Computed values

1. a-InGaZnO₄ at a low density of 5.24 g/cm³, O atom (bonded to 1 In and 2 Ga; 3.45 Å from the defect) at an O vacancy holding one H (charge +1; as H on metal; the missing O was bonded to 2 Ga and 1 Zn; nearest metals Ga at 1.8 Å, Zn at 2.0 Å, Ga at 2.7 Å, Zn at 3.1 Å and Zn at 3.6 Å): r2SCAN (remark: such values missed their lab check; a learned potential made the glass) nuclear quadrupole coupling constant C_Q of ¹⁷O 5.74 MHz, electric field gradient asymmetry parameter 0.41
2. asymmetric 45.0° grain boundary (4 -4 1)/(-1 -14 10) (Σ99) in fcc Cu: r2SCAN excess volume per unit area 0.28 angstrom, minimum Cu–Cu separation 2.26 angstrom
3. missing O atom near the interface of amorphous SiO₂ with amorphous InGaZnO₄, atomistic model 2, 1.8 Å into the amorphous SiO2 from interface 1, total charge 0, reaction: Si-Si + HF → Si-F + H-Si: RPBE (remark: one path at one site in one model; may include a change elsewhere in the stack; the reactants have a lower arrangement; not checked against measurements) energy of the initial state with respect to the neutral site plus free HF 0.26 eV
4. wz-GaN with a cation-site Sc concentration of 8.33%, zero external stress, single Ga₄₄Sc₄N₄₈ SQS cell, concerted ferroelectric switching via layered hexagonal geometry: r2SCAN (remark: the same calculation in r2SCAN+rVV10 missed its lab check; real films switch at far lower fields) forward-switching intrinsic Ec, from the steepest gradient of the energy–polarization path 35.5 MV/cm, backward intrinsic coercive field (maximum-slope estimate from the switching path) 35.6 MV/cm